| compound | space group | theory | remark | magnetization M [μB/atom] |
|---|---|---|---|---|
| Ru19Sc5P12 | P-62m | DFT (r2SCAN) | - | 0.0 |
| NbCuO3 | R3c | r2SCAN+U | - | 0.0 |
| FeGe2 | I4/mcm | DFT (r2SCAN) | - | 0.0 |
| NbCr2O8 | C2/m | r2SCAN+rVV10 | the magnetic order is undecided | 0.1 |
| Fe2Co2Ge | R-3m | DFT (r2SCAN) | - | 1.7 |
| RuZrH3 | Pm-3m | r2SCAN+rVV10 | the magnetic order is undecided | 0.0 |
| Cu3PdCa4 | Pm | DFT (r2SCAN) | - | 0.0 |
| Pr2NCl3 | Ibam | r2SCAN+rVV10 | 4f moments left out | 0.0 |
| Ga3Fe5Si2 | Cmcm | DFT (r2SCAN) | - | 0.0 |
| 4Hb-TaS2 | - | DFT (r2SCAN) | - | 0.0 |
| HfCl4 | P2/c | r2SCAN+rVV10 | - | 0.0 |
| Ca16RhSi7O32 | P1 | DFT (r2SCAN) | the magnetic order is undecided | 0.0 |